La2ScVO6 in P21/c | r2SCAN+U | calculated energy gap: 1.4 eV
KCaBr3 in Pnma, at 300 K | r2SCAN+rVV10 | median phonon mean free path for heat conduction: 2.5 nm | κ-weighted median phonon speed: 1.5 km/s | median phonon scattering time for heat-carrying modes: 2.2 ps
BaAg2GeSeS3 in P1, hole transport | HSE06 + spin-orbit coupling | S (600 K, doping 1e+18 cm⁻³): 480 μV/K | S (600 K, doping 1e+19 cm⁻³): 285 μV/K | S (600 K, doping 1e+20 cm⁻³): 116 μV/K
Cs2Pt3Se4 in Fmmm, at 300 K | r2SCAN+rVV10 | v_median of heat carriers along the axis of largest κ: 1.1 km/s | median lifetime of phonons carrying heat along the best-conducting direction: 12 ps
LiBF4 in P3121, holes | r2SCAN + spin-orbit coupling (remark: The holes are so heavy that they may hop rather than move in bands, which the calculation assumes) | maximum S²σ/τ at room temperature: 3.3 ×10¹⁰ W/(m K² s) | maximum S²σ/τ at 600 K: 3.7 ×10¹⁰ W/(m K² s) | maximum S²σ/τ at 900 K: 3.5 ×10¹⁰ W/(m K² s)
La2Ti2O5Se2 in C2/m, hole transport | r2SCAN + spin-orbit coupling (remark: The undoped crystal's own electrons and holes change the coefficient by 10 μV/K or more up to 10¹⁸ per cm³ at 900 K, and the second set's often at heavier doping and lower temperature too. Those values hang on the gap, and on giving electrons and holes the same relaxation time. r2SCAN usually makes a gap too narrow. HSE06 gives these bands a gap of 1.50 eV) | S (300 K, doping 1e+18 cm⁻³): 480 μV/K | S (300 K, doping 1e+19 cm⁻³): 282 μV/K | S (300 K, doping 1e+20 cm⁻³): 93 μV/K | S (300 K, doping 1e+21 cm⁻³): 32 μV/K
Mn3(AsO4)2 in P21/c | r2SCAN+U and HSE06 | static k value: 12
CaCd2P2 in P-3m1, hole transport | r2SCAN + spin-orbit coupling | S (900 K, doping 1e+18 cm⁻³): 665 μV/K | S (900 K, doping 1e+19 cm⁻³): 468 μV/K | S (900 K, doping 1e+20 cm⁻³): 273 μV/K | S (900 K, doping 1e+21 cm⁻³): 104 μV/K
Al2SbTe4 in P4/nnc | r2SCAN+rVV10 | rms atomic displacement of aluminum per Cartesian direction at 0 K: 0.056 Å | rms atomic displacement of antimony per Cartesian direction at 0 K: 0.044 Å | rms atomic displacement of tellurium per Cartesian direction at 0 K: 0.042 Å
RhVO4 in Cmcm, calculated at 300 K | r2SCAN | frequency ω at which the normalized cumulative κL reaches 50%: 72 cm⁻¹ | frequency ω at which the normalized cumulative κL reaches 90%: 193 cm⁻¹
monoclinic NbTe2, calculated at 600 K | r2SCAN+rVV10 (remark: metallic, and in good metals electrons carry most of the heat; by PBEsol + spin-orbit coupling, their part is 7.5 W/(m K) at 300 K; the lattice part leaves out scattering by electrons, so may be too high) | lattice thermal conductivity (κl) along [100]: 1.4 W/(m K) | lattice thermal conductivity along the b axis: 3.2 W/(m K) | κL along c: 1.9 W/(m K)
double perovskite Sr2CuTeO6, calculated at 300 K | r2SCAN | lattice thermal conductivity (κl) along [100]: 2.9 W/(m K) | lattice thermal conductivity along the b axis: 2.9 W/(m K) | κL along c: 2.3 W/(m K)
RhSeF in P3m1, conduction electrons | r2SCAN + spin-orbit coupling (remark: The undoped crystal's own electrons and holes change the coefficient by 10 μV/K or more up to 10¹⁸ per cm³ at 900 K, and the second set's often at heavier doping and lower temperature too. Those values hang on the gap, and on giving electrons and holes the same relaxation time. r2SCAN usually makes a gap too narrow. HSE06 gives these bands a gap of 1.67 eV) | S (600 K, doping 1e+18 cm⁻³): -662 μV/K | S (600 K, doping 1e+19 cm⁻³): -465 μV/K | S (600 K, doping 1e+20 cm⁻³): -277 μV/K | S (600 K, doping 1e+21 cm⁻³): -138 μV/K
MnTaO4 in C2/m, at 300 K | r2SCAN+U | v_median of heat carriers along the axis of largest κ: 2.8 km/s | median lifetime of phonons carrying heat along the best-conducting direction: 8.2 ps
Mn3CrO6 in R-3, calculated at 300 K | r2SCAN+U | frequency ω at which the normalized cumulative κL reaches 50%: 70 cm⁻¹ | frequency ω at which the normalized cumulative κL reaches 90%: 208 cm⁻¹
rock-salt MgS in Fm-3m, calculated at 600 K | r2SCAN | third- to second-order force ratio F3/F2 in percent at classical thermal displacements: 26 | percent of heat-carrying phonon scattering due to four-phonon processes: 31 | percent of lattice heat conduction due to interband phonon tunneling: 5